With r2SCAN+rVV10, we obtain for BiPd2Te3 [P-3m1] an atomic volume of 25.1 Å^3/atom.